Task: estimate the HISS result for a near-interface O vacancy with incorporated H in the Si4O5N2/Si(001) stack (z = 4.7 Å into amorphous Si4O5N2, with z = 0 at interface 1) (remark: one site in one model; the defect moves or rebonds away from this site; its rebonding leaves an atom further out short of a bond; not checked against measurements).
Answer: E_bind of H (isolated-atom reference, positive = stable against loss of the atom), same charge +1 with and without the atom 3.31 eV, Eb vs. free H atom (EF = EV of Si, positive if bound) 3.31 eV and H detachment energy to a free atom (electron chemical potential at Si midgap, positive if bound) 3.31 eV

Q: What does HISS give for substitutional nitrogen (N_O) with additional hydrogen near the a-SiO2/a-InGaZnO4 heterointerface (z = 6.5 Å into amorphous InGaZnO4, with z = 0 at interface 1) (remark: one site in one model; includes a wider rearrangement of the stack; its depth differs with its charge; not checked against measurements)?
A: The E_bind of H (isolated-atom reference, positive = stable against loss of the atom), same charge +1 with and without the atom is 3.58 eV.

Q: What does DFT-HSE06 give for F on N's site with added H near the interface of Si3N4 on the polar faces of GaN (3.2 Å from the Si3N4/Ga-face GaN(0001) interface (interface 1), on the GaN side) (remark: one site in one model; not checked against measurements)?
A: The E_bind of H (isolated-atom reference, positive = stable against loss of the atom), same charge +1 with and without the atom is 2.64 eV, the H removal energy referenced to the free atom at EF = (Ec + Ev)/2 of GaN (positive if bound) is 1.58 eV and the energy gain on capture of a neutral H atom from vacuum (Fermi level at the GaN conduction-band minimum, positive if exothermic) is 1.81 eV.